Calculated properties

a free-standing (-111) film of 6 cation layers cut from monoclinic (P21/c) HfO2, bare, doped with 1 Ta for Hf and 1 N for O per 44 Å² cell, dopants in the second cation layer by LDA on r²SCAN+rVV10 geometries (remark: the same calculation in r2SCAN+rVV10 missed its lab check) => segregation energy from the film's middle (negative if favorable) -0.231 eV per Ta